First-principles data

| Compound | Space group | Theory | Density [g/cm³] | Cohesive energy [eV/atom] | States at Fermi level [per eV per atom] |
|---|---|---|---|---|---|
| orthorhombic La6MgInC2 | Pmc21, No. 26 | r2SCAN+rVV10 | 5.71 | 4.82 | 0.73 |